compound  space group  system  functional  distance from the Mn atom to its nearest neighbour, Te (charge +2) [Å]  distance from the Mn atom to its nearest neighbour, Te (charge +1) [Å]
α-GeTe  R3m  interstitial manganese atom ($\mathrm{Mn_{i}}$)  DD-RSH-CAM  2.77  2.78